Calculated properties

[HSE06+BSE] ScGaAlN3 in P63mc: index of refraction n at a wavelength of 589 nm accounting for electron-hole attraction = 2.443
[TM] HfSnSe4 in Cmmm: average DOS within approximately ±0.2 eV of the Fermi level = 0.142 states/eV per atom
[HSE12s] La4IrIn3 in Pmm2: average DOS within approximately ±0.2 eV of the Fermi level = 0.771 states/eV per atom
[LDA] Na2LaBiS4 in P2/m: enthalpy of formation = -1.39 eV atom⁻¹
[r2SCAN] Al2B3N5 in R3m, -0.75% biaxial strain in the (0001) plane (remark: doubtful): lattice thermal conductivity parallel to c (300 K) = 47.60 W m-1 K-1
[r2SCAN] NaSbTe2 in R3m: D_calc = 5.139 g/cm^3, mean distance to the closest neighbouring atom = 3.135 Å, unit-cell parameter a = 4.370 Å, cell parameter along the c axis = 23.44 Å, mean bond length between the Na site and its 6 nearest neighbours = 3.301 Å; vs experimental value: NaSbTe2 (cubic, Fm-3m): density = 5.24 g/cm³ (calculated from lattice parameters; quenched, metastable)
[r2SCAN] Y2SbTe in R3m: bulk resistivity × MFP, basal plane = 18.02 10⁻¹⁶ Ω m², c-axis resistivity scaling figure of merit (ρ0λ) = 55.77 10⁻¹⁶ Ω m²
[HSE06+D3(BJ)] TiBrCl2 in P1: enthalpy of formation = -1.83 eV atom⁻¹